Computed values

Q: What does r²SCAN give for tetragonal La2HfPd9 [P4/mmm, #123]?
A: The V/N is 17.6 A^3/atom.

Task: estimate the r²SCAN result for BaSrCa2Cu [P4/mmm].
Answer: V/N 42.6 A^3/atom

Q: What does r²SCAN give for Sc2ZrGa [P4/mmm]?
A: The V/N is 21.3 A^3/atom.

Task: estimate the r²SCAN+U+rVV10 result for monoclinic Rb2KCrBr6 [P21/c, #14].
Answer: V/N 33.2 A^3/atom